crystal	space group	case	theory	result	experiment
rhombohedral GaAg₂NiLa₄	R3̄m	-	DFT-r2SCAN	ρ_calc 7.182 g/cc; mean NN distance 3.116 Å; a-axis lattice constant 5.306 Å; c 25.59 Å; average Ni-site bond length (8 nearest neighbors) 3.147 Å	-
trigonal InSeBr (indium selenobromide)	P3m1	-	r2SCAN+D3(BJ)	ρ_calc 5.347 g/cc; mean NN distance 2.727 Å; a-axis lattice constant 3.947 Å; c 6.300 Å; average In-site bond length (6 nearest neighbors) 2.773 Å	InSeBr (CdCl2 type, R-3m): density 5.11 g/cm³ (experimental density, not X-ray)
hexagonal Al₆PtCo	P6̄m2	-	DFT-r2SCAN	ρ_calc 5.853 g/cc; mean NN distance 2.445 Å; a-axis lattice constant 4.225 Å; c 7.632 Å; average Pt-site bond length (11 nearest neighbors) 2.668 Å	-
Au4Cu3Hg	I4/mmm	-	DFT-PBEsol	ρ_calc 15.94 g/cc; mean NN distance 2.712 Å; c 15.46 Å; average Hg-site bond length (12 nearest neighbors) 2.857 Å	-
tetragonal ZnPb₄SeTe₄	I4/mmm	-	DFT-r2SCAN	ρ_calc 7.502 g/cc; mean NN distance 2.873 Å; a-axis lattice constant 4.594 Å; c 31.11 Å; average Zn-site bond length (6 nearest neighbors) 3.045 Å	-
monoclinic Cd₃MgS₂TeSe	Pm	-	DFT-r2SCAN	ρ_calc 4.697 g/cc; mean NN distance 2.564 Å; a-axis lattice constant 7.005 Å; unit-cell parameter b 4.299 Å; c 7.422 Å; lattice parameter β (conventional cell) 90.13 deg	-
monoclinic Ge₂SnSSe₂	C2	C2 order with 50% unlike pairs	DFT-r2SCAN	ρ_calc 5.164 g/cc; mean NN distance 2.588 Å; a-axis lattice constant 6.935 Å; unit-cell parameter b 13.10 Å; c 6.926 Å; lattice parameter β (conventional cell) 111.8 deg	-
monoclinic Ga₅NiCoLa	C2/c	-	DFT-r2SCAN	ρ_calc 7.473 g/cc; mean NN distance 2.439 Å; a-axis lattice constant 7.960 Å; unit-cell parameter b 9.746 Å; c 7.956 Å; lattice parameter β (conventional cell) 119.4 deg	-